Simulation summary

monoclinic HfO$_{2}$(-111) chlorinated to 2.3 Cl/nm² at terminal sites and 6.9 Cl/nm² at bridging sites, HfCl4 adsorbed, A = 1.31 nm², P = 10 Pa | transition-state theory on optB88-vdW//r²SCAN+rVV10 (remark: not checked against measurements; includes the strain of a crowded layer) | log10 of the equilibrium site occupancy (fraction of sites) by the intact molecule at 250 °C, neglecting reactions: -7.4
SiF$_{2}$(a) → SiF(a) + F(a) on NiSi(111)-Ni/Si | RPBE//rev-vdW-DF2 (remark: the surface itself rearranges; no saddle, as the path falls straight to the products) | energy barrier of the proposed pathway from the adsorbed reactant: 0.62 eV | top of the proposed energy profile, with the gas-phase reactant as the zero of energy: -1.11 eV
ZnO (P63mc) with Cd on 6.25% of the Zn sites (2.6×10²¹ cm⁻³), periodic array of neutral dopants, at the undoped r2SCAN lattice, site symmetry 3m | r2SCAN (remark: not checked against measurements) | avg. NN bond length at the Cd atom: 2.138 Å | shortest nearest-neighbour bond length at the cadmium atom: 2.131 Å | longest bond length around Cd: 2.160 Å | magnitude of the Cd off-centring from the lattice site: 0.05 Å | average bond length of the replaced host atom before doping: 1.973 Å
gas-phase reaction MoO2(NMe2)2 → MoO2H(NMe2) + MeN=CH2 | ωB97M-V//PBE0-D3(BJ) (remark: not checked against measurements) | ΔH‡_298K for a single step: 199.5 kJ/mol | one-step Gibbs energy of the transition state relative to the reactants at 298 K and 1 bar: 201 kJ/mol | one-step Gibbs energy of the transition state relative to the reactants at 500 K and 1 bar: 202 kJ/mol | one-step Gibbs energy of the transition state relative to the reactants at 700 K and 1 bar: 203 kJ/mol
tungsten aluminium boride MAB phase, r²SCAN geometry, c < a < b setting | PBEsol | (ρ₀λ)_a, constant mean free path: 13.8 ×10⁻¹⁶ Ω m² | b-axis ρ₀λ figure of merit in the constant-mean-free-path approximation: 50.6 ×10⁻¹⁶ Ω m² | ρ₀λ product along c (constant mean free path approximation): 23.1 ×10⁻¹⁶ Ω m² | ρλ product (constant mean free path, from the direction-averaged conductivity): 22.1 ×10⁻¹⁶ Ω m²
zinc-blende aluminum monophosphide, point defect B$_{i}$ | r2SCAN | minimum B–P interatomic distance in charge state +3: 1.96 Å | minimum B–P interatomic distance in charge state +1: 1.72 Å | minimum B–P interatomic distance in charge state 0: 2.03 Å
adlayer of Cp on Si-terminated tetragonal WSi2(112), 1.24 nm² surface supercell | r²SCAN+rVV10//rev-vdW-DF2 (remark: not checked against measurements) | E$_{f}$ per adsorbate at 0.8 nm⁻² (average, referenced to CH$_{4}$(g) and H$_{2}$(g)): 5.49 eV | E$_{f}$ per adsorbate at 1.6 nm⁻² (average, referenced to CH$_{4}$(g) and H$_{2}$(g)): 5.62 eV | E$_{f}$ per adsorbate at 2.4 nm⁻² (average, referenced to CH$_{4}$(g) and H$_{2}$(g)): 5.70 eV | E$_{f}$ per adsorbate at 3.2 nm⁻² (average, referenced to CH$_{4}$(g) and H$_{2}$(g)): 5.73 eV | E$_{f}$ per adsorbate at 4.0 nm⁻² (average, referenced to CH$_{4}$(g) and H$_{2}$(g)): 5.84 eV | E$_{f}$ per adsorbate at 4.8 nm⁻² (average, referenced to CH$_{4}$(g) and H$_{2}$(g)): 6.09 eV
chromium atom replacing molybdenum in a free-standing 2H-MoS$_{2}$ monolayer | r²SCAN+rVV10 (remark: not checked against measurements) | E$_{f}$(q=0), references bcc Cr and bcc Mo: 1.13 eV
4H-carborundum, point defect Fe$_{Si}$, 4H polytype, charge 0, spin 2, on the hexagonal site of Si, about Cs symmetry, nucleus: Si with 4 C at 1.88 to 1.90 Å, 3.07 Å from the atom with the most spin, mean of 2 alike | r²SCAN on HSE06 geometries | Voronoi atomic spin population ρ: 0.010 electrons
Br/1H-WS$_{2}$ (one Br atom, free-standing monolayer, one top-side V_S), activated complex for permeation | r²SCAN+rVV10 (remark: bonds of the sheet break open) | net spin moment: 1 Bohr magnetons
wolfram [Im-3m, No. 229], freestanding 1.79-nm-thick (110)-oriented thin film, 8-layer slab | PBEsol on rescaled r²SCAN geometries | density of states at the Fermi level: 0.595 states/(eV atom)
interstitial N in a stack of monoclinic HfO$_{2}$(010) sandwiched between W(110) electrodes, 1.3 Å from the outermost atomic plane of the electrode at interface 1, 9.4×10¹³ cm⁻² | LAK (remark: one site in one model; not checked against measurements) | E^f at E$_{F}$ of the metal electrode, vs. N$_{2}$ molecules: -2.55 eV